| compound | system | theory | remark | result |
|---|---|---|---|---|
| amorphous InGaZnO4 (cooled at 270 K/ps) | O atom (bonded to 2 In and 1 Ga at 1.84 to 2.16 Å), defect-free, quenched sample 7 | r2SCAN | such values missed their lab check; a learned potential made the glass | quadrupole coupling C_Q of ¹⁷O 5.58 MHz; field-gradient asymmetry η 0.14 |
| amorphous mixed oxide of indium, gallium and zinc in the atomic proportions 4:2:3 | O atom (bonded to 1 Ga and 2 Zn at 1.82 to 1.98 Å), pristine, quenched model 5 | HSE06 on r²SCAN geometries | such values missed their lab check; a learned potential made the glass | quadrupole coupling C_Q of ¹⁷O 6.30 MHz |
| amorphous mixed oxide of indium, gallium and zinc in the atomic proportions 2:1:3 | O atom (bonded to 2 In and 1 Ga; 2.68 Å from the defect) at interstitial H (charge -1; as a hydroxyl; nearest metals Zn at 2.4 Å, Zn at 2.6 Å, In at 2.7 Å, In at 2.7 Å and Zn at 2.8 Å) | HSE06 on r²SCAN geometries | such values missed their lab check; a learned potential made the glass; it may ionize in a larger cell; metals trap two of the electrons, and in HSE06 such forms are almost never as stable as charge +1; includes a lasting rearrangement of the glass | quadrupole coupling C_Q of ¹⁷O 4.72 MHz |
| amorphous ternary oxide containing gallium and zinc in a mole ratio of 2 to 1 | O atom (bonded to 2 Ga and 1 Zn; 3.34 Å from the defect) at an O vacancy (charge 0; the missing O was bonded to 2 Ga and 1 Zn; nearest metals Ga at 1.5 Å, Ga at 1.7 Å, Zn at 2.2 Å, Ga at 3.2 Å and Ga at 3.3 Å) | r2SCAN | such values missed their lab check; a learned potential made the glass; the sign means little, as η is near 1 | quadrupole coupling C_Q of ¹⁷O -3.46 MHz; field-gradient asymmetry η 1 |
| amorphous mixed oxide of indium, gallium and zinc in the atomic proportions 3:1:1 | O atom (bonded to 1 In and 2 Ga; 3.53 Å from the defect) at interstitial H (charge -1; as a hydroxyl; nearest metals Zn at 2.3 Å, Zn at 2.5 Å, In at 2.5 Å, In at 2.8 Å and Ga at 3.0 Å) | LAK on r²SCAN geometries | such values missed their lab check; a learned potential made the glass; metals trap two of the electrons, and in HSE06 such forms are almost never as stable as charge +1; includes a lasting rearrangement of the glass | quadrupole coupling C_Q of ¹⁷O 5.56 MHz |
| amorphous Ga-Zn oxide (Ga:Zn = 5:1) | O atom (bonded to 3 Ga; 3.02 Å from the defect) at interstitial H (charge -1; as H on metal; nearest metals Zn at 1.7 Å, Ga at 1.7 Å, Zn at 3.1 Å, Ga at 3.2 Å and Zn at 3.2 Å) | HSE06 on r²SCAN geometries | such values missed their lab check; a learned potential made the glass; usually not the lowest form at this charge; includes a lasting rearrangement of the glass | quadrupole coupling C_Q of ¹⁷O 6.52 MHz |
| amorphous In-Zn oxide (In:Zn = 1:1) | O atom (bonded to 3 In and 1 Zn; 1.74 Å from the defect) at interstitial H (charge -1; as a hydroxyl; nearest metals In at 2.6 Å, In at 2.6 Å, Zn at 2.7 Å, In at 2.7 Å and In at 2.9 Å) | r2SCAN | such values missed their lab check; a learned potential made the glass; it may ionize in a larger cell; metals trap two of the electrons, and in HSE06 such forms are almost never as stable as charge +1; the sign means little, as η is near 1 | quadrupole coupling C_Q of ¹⁷O 2.61 MHz; field-gradient asymmetry η 0.93 |
| amorphous ternary oxide containing indium and gallium in a mole ratio of 1 to 1 | O atom (bonded to 3 Ga at 1.86 to 1.94 Å), pristine, quenched model 1 | HSE06 on r²SCAN geometries | such values missed their lab check; a learned potential made the glass | quadrupole coupling C_Q of ¹⁷O 6.67 MHz |